First-principles data

clean Cu(110), ordered monolayer of the thiol C10H5F17S (R-SH → RS* + ½ H2, R = 1H,1H,2H,2H-perfluorodecyl), 2.79 molecules per nm², 1 per cell
functional: r²SCAN+rVV10 on rev-vdW-DF2 geometries
remark: this kind of calculation missed its lab check; without the metal adatoms that real thiolates bind; such changes were mostly too negative; a thicker slab binds a little more weakly
change in work function on coating: 0.32 eV

clean Al(111), ordered monolayer of the thiol C6H6S (R-SH → RS* + ½ H2, R = phenyl), 4.84 molecules per nm², 2 per cell
functional: optB88-vdW on rev-vdW-DF2 geometries
remark: this kind of calculation missed its lab check; such changes were mostly too negative; noisy by about 0.05 eV; a thicker slab binds a little more weakly
change in work function on coating: -0.74 eV